DFT results

Within r²SCAN+SOC, the (112̄0) Cd₂HgSSe₂ surface (P3m1, no. 156) (10.6 Å thick) is found to have an ionization potential of 5.8 eV. the (010) LaO₆ScY₂ surface (Cm, no. 8) (7.4 Å thick) was studied in GGA-PBEsol, where its ionization potential equals 4.5 eV. A freestanding sheet of AsS₂Sb₂ (C2/m, no. 12) (1L) was studied in rVV10, where its ionization potential equals 4.5 eV. Within HSE, the (11-20) surface of NaAcPo2 (R-3m) (9.6 Å film) is found to have an ionization potential of 4.8 eV.